Simulation summary

Compound; Symmetry; Theory; Remark; net spin moment [μB/atom]; measured
CuGa3O5; P2_1, monoclinic; r2SCAN; -; 0.00; -
L21 Co2VAl; -; r2SCAN; -; 0.50; saturation moment per atom 0.487 μB (Heusler)
TiWS4; Cm, monoclinic; r2SCAN+rVV10; the magnetic order is undecided; 0.02; -
Si(SeO3)2; P6_3mc, hexagonal; r2SCAN; -; 0.00; -
BaV6O16; P-1, triclinic; r2SCAN+U; -; 0.00; -
ScTi3Co3Pd9; R-3m, rhombohedral; r2SCAN; the magnetic order is undecided; 0.19; -
LaThMnCuP2O2; P4/nmm, tetragonal; r2SCAN; -; 0.00; -
Al9P; P4/mmm, tetragonal; r2SCAN; -; 0.00; -
YMgCu4; F-43m, cubic; r2SCAN; -; 0.00; -
CuAuGe; Cmcm; r2SCAN; -; 0.00; -
V2AlAs3; Cm, monoclinic; r2SCAN+rVV10; -; 0.00; -
Nd2PdPb; P2_1/c, monoclinic; r2SCAN; 4f moments left out; 0.00; -
La2GeTe4; P-4m2, tetragonal; r2SCAN+rVV10; -; 0.00; -
CsRuO4(O2)Cl; P1, triclinic; r2SCAN; the magnetic order is undecided; 0.00; -
Na2BaTc2O3(PO4)2; R32, rhombohedral; HSE06; -; 0.00; -
Sn2WO7; Pmma, orthorhombic; r2SCAN+rVV10; -; 0.00; -
Li3NbO3; R-3, rhombohedral; r2SCAN; -; 0.05; -
Ti3MoN5; Pmma, orthorhombic; r2SCAN; -; 0.00; -
Ag2GaIO6; R3; r2SCAN+rVV10; -; 0.00; -
β-chromium oxyhydroxide; Pmn2_1, orthorhombic; r2SCAN+U; -; 0.00; -
LiBe4H3(BH4)6; P-4; r2SCAN; -; 0.00; -
Cu5V2O10; P-3m1, trigonal; r2SCAN+U; the magnetic order is undecided; 0.00; -
HgMnF4; I4_1md, tetragonal; r2SCAN+U; -; 0.00; -
BaGdO; P2_1/m, monoclinic; r2SCAN; the magnetic order is undecided; 0.00; -
CuAlSn2; C2/m; r2SCAN; -; 0.00; -
YMoSe3; R32; r2SCAN+rVV10; -; 0.00; -
MnPd4Ag; P4/mmm; r2SCAN; -; 0.00; -
Cs5InTe3; P1, triclinic; r2SCAN; -; 0.00; -
TiGeMoO6; Pc, monoclinic; HSE06; -; 0.00; -
Sc3AlN4; P-43m; r2SCAN; -; 0.00; -
CuInO3; Pnma; HSE06; -; 0.00; -
CoTi2O4; I4_1/a, tetragonal; r2SCAN+U; -; 0.14; -